Formula  Symmetry  System  Theory  Remark  Result
corundum (Al2O3)  -  Be incorporated on the Al sublattice, charge 0, spin 1/2, about C1 symmetry, nucleus: Al with 6 O at 1.86 to 2.00 Å, 2.0 Å from the atom with the most spin  HSE  -  ²⁷Al nuclear quadrupole coupling constant (NQCC) 4.07 MHz; EFG asymmetry (V_xx − V_yy)/V_zz 0.56; Voronoi spin population of the atom -0.005 electrons; integrated s spin density inside the atomic PAW sphere -0.001 electrons; net p-electron spin within the atom's projector augmented-wave sphere -0.003 electrons; N_d↑ − N_d↓ in the atom's PAW sphere -0.002 electrons
wurtzite AlN  P63mc  Sr on Al's site, charge +2, spin 3/2, about Cs symmetry, nucleus: Al with 4 N at 1.87 to 1.92 Å, 1.92 Å from the atom with the most spin  r²SCAN on HSE06 geometries  the ground state is unsure  ²⁷Al nuclear quadrupole coupling constant (NQCC) 7.10 MHz; Voronoi spin population of the atom -0.005 electrons